Computed values

| compound | space group | system | theory | average carrier speed at the Fermi level [×10⁵ m/s] |
|---|---|---|---|---|
| LaRe2Si2 | Imma | r2SCAN-relaxed structure, a < b < c | LAK | 4.28 |